DFT results

r2SCAN+rVV10 gives copper gold fluoride (Cu2AuF8) (P-1) (T = 300 K) a phonon thermal conductivity (κph) of 2.9 W/(m K), a phonon thermal conductivity of the isotopically pure crystal of 2.9 W/(m K), a κ_lat (grain size 100 nm) of 2.3 W/(m K), a lattice contribution to the thermal diffusivity of 1.1 mm²/s, a volumetric heat capacity at constant volume of 2.72 MJ/(m³ K) and a heat-capacity-weighted relative anharmonic linewidth (% of phonon frequency) of 3.8.